DFT results

Within SevenNet-0 (machine-learned potential), CoNi₃V₄ (P4/mmm) is found to have a second-order elastic constant C11 of 145.3 GPa, a second-order elastic constant C12 of 175.8 GPa, a second-order elastic constant C13 of 133.4 GPa, a second-order elastic constant C33 of 279.1 GPa and a second-order elastic constant C44 of 66.85 GPa.
Within PBEsol, NaOH (R3m) (remark: doubtful: the cell is unstable against strain in DFT) is found to have a second-order elastic constant C11 of 34.77 GPa, a second-order elastic constant C12 of 54.27 GPa, a second-order elastic constant C13 of 15.29 GPa, a second-order elastic constant C33 of 49.59 GPa and a second-order elastic constant C44 of 24.16 GPa.
Ni5FeCo4 (P4/mmm) was studied in r²SCAN (remark: doubtful: the cell is unstable against strain in DFT), where its second-order elastic constant C11 equals 201.9 GPa, its second-order elastic constant C12 equals 235.8 GPa, its second-order elastic constant C13 equals 151.3 GPa, its second-order elastic constant C33 equals 342.5 GPa and its second-order elastic constant C44 equals 107.1 GPa.
Within HSE03, Ir₂ScHf (Fm3̄m) (remark: doubtful: the cell is unstable against strain in DFT) is found to have a second-order elastic constant C11 of 65.39 GPa, a second-order elastic constant C12 of 266.5 GPa and a second-order elastic constant C44 of 88.59 GPa.
Within SevenNet-l3i5 (machine-learned potential), BaZnSn3 (I4mm) is found to have a second-order elastic constant C11 of 36.79 GPa, a second-order elastic constant C12 of 36.52 GPa, a second-order elastic constant C13 of 33.68 GPa, a second-order elastic constant C33 of 46.04 GPa and a second-order elastic constant C44 of 5.79 GPa.
CuPt (Pm3̄m) was studied in PBEsol (remark: doubtful: the cell is unstable against strain in DFT), where its second-order elastic constant C11 equals 216.9 GPa, its second-order elastic constant C12 equals 230.4 GPa and its second-order elastic constant C44 equals 114.0 GPa.
Within PBEsol, MnFe2In3 (P4/mmm) (remark: not the ground state) is found to have a second-order elastic constant C11 of 168.1 GPa, a second-order elastic constant C12 of 73.83 GPa, a second-order elastic constant C13 of 85.81 GPa, a second-order elastic constant C33 of 108.7 GPa, a second-order elastic constant C44 of 65.14 GPa and a Hill-averaged Poisson ratio of 0.321.
Within PET-OMat-S (machine-learned potential), Cu5GaAl4 (P4/mmm) is found to have a second-order elastic constant C11 of 93.06 GPa, a second-order elastic constant C12 of 109.4 GPa, a second-order elastic constant C13 of 105.9 GPa, a second-order elastic constant C33 of 171.4 GPa and a second-order elastic constant C44 of 55.49 GPa.
Within HSE06, RbLiMoO4 (P63) (remark: doubtful: the cell is unstable against strain in DFT) is found to have a second-order elastic constant C11 of 38.04 GPa, a second-order elastic constant C12 of 13.77 GPa, a second-order elastic constant C13 of 13.37 GPa, a second-order elastic constant C33 of 54.18 GPa and a second-order elastic constant C44 of -4.41 GPa.
Li8Ge (I4/mmm) was studied in PET-OMAD-S (machine-learned potential), where its second-order elastic constant C11 equals 35.45 GPa, its second-order elastic constant C12 equals 2.14 GPa, its second-order elastic constant C13 equals 9.47 GPa, its second-order elastic constant C33 equals 52.64 GPa and its second-order elastic constant C44 equals 11.14 GPa.
Within PET-OMat-S (machine-learned potential), AlNaS₂ (R3̄m) (remark: doubtful: the cell is unstable against strain in DFT) is found to have a second-order elastic constant C11 of 98.63 GPa, a second-order elastic constant C12 of 29.48 GPa, a second-order elastic constant C13 of 11.41 GPa, a second-order elastic constant C33 of 170.8 GPa and a second-order elastic constant C44 of -11.87 GPa.
CdAg₄La₅ (P4/mmm) was studied in PET-OMAD-S (machine-learned potential), where its second-order elastic constant C11 equals 50.04 GPa, its second-order elastic constant C12 equals 50.32 GPa, its second-order elastic constant C13 equals 51.97 GPa, its second-order elastic constant C33 equals 60.90 GPa and its second-order elastic constant C44 equals 20.34 GPa.